DFT results

the gas-phase ion-pair formation e⁻ + NH2 → NH⁺ + H⁻ + e⁻ by B2GP-PLYP-D3(BJ)//ωB97X-D3(BJ) (remark: not checked against measurements; a ground state's spin is unsure) -> thermochemical threshold energy at 0 K 16.90 eV